DFT results

r²SCAN on r²SCAN+rVV10 geometries predicts that a C atom (bonded to 3 H and Al) of intact adsorbed AlMeCl2 on amorphous SiO2 with 4.1 OH per nm² (coverage 0.69 per nm²) (remark: one small patch, and a learned potential made the glass; the surface is metastable, as it has a lower form) has a Q_Bader of C (ground state) of -0.76 e, a QTAIM charge of C in the presence of the core hole, including the hole's charge of -1.38 e and a Bader electrons gained by the adsorbate upon core-hole creation (overestimates the charge transfer) of 0.06.